{"compound": "Al1 Fe4 W1", "space_group": "No. 216", "system": "Sn incorporated on the Al sublattice, 1/4 substitution", "method": "v2-sregTM", "density of states within about 0.4 eV of the Fermi energy [states/eV per atom]": 0.838, "electron spin polarization in an energy window around E_F [%]": -6.48, "net spin magnetic moment per cell [μ_B]": 25.93, "largest on-site spin moment [μ_B]": 1.827}
{"compound": "Mg4 Rb1 Sb3", "space_group": "No. 166", "system": "neutral vacant Sb site (4-fold site), 32-atom host supercell", "method": "r2SCAN+D3(BJ)-ATM", "theoretical max. energy gap near E_F [eV]": 1.070, "theoretical E_gap (HOMO-LUMO) [eV]": 0.000}
{"compound": "Ge1 Ru4 Sn1 Zn2", "space_group": "No. 123", "system": "neutral Ge antisite on the Zn site (8-fold site), 32-atom supercell, referenced to the pure elements", "method": "BEEF-vdW", "remark": "doubtful: it includes the strain energy of another functional's geometry", "E_f [eV]": -0.67}
{"compound": "Hg1 Pb3 Se6 Sn2", "space_group": "No. 12", "method": "r2SCAN", "remark": "doubtful: the cell and its end members may not have kept one structure", "E_mix (ref. Sn5HgSe6 and Pb5HgSe6, both C2/m) [meV/atom]": 3.062}
{"compound": "Ge1 Pt4 Y1", "space_group": "No. 51", "method": "HSE06", "theoretical energy band gap [eV]": 0.00}
{"compound": "Cd2 Cs3 Pb2 Rb1", "space_group": "No. 6", "method": "r2SCAN", "average electron effective mass [m0]": 0.53}
{"compound": "Ta3Al", "space_group": "Cmcm", "system": "(001) surface, 4.7 Å film", "method": "HSE06", "remark": "doubtful: it includes the strain energy of another functional's geometry", "γ_surf [J m⁻²]": 2.49}
{"compound": "Nb1 Ni4 Pt1", "space_group": "No. 216", "method": "r2SCAN+rVV10", "density of states within about 0.4 eV of the Fermi energy [states/eV per atom]": 0.834}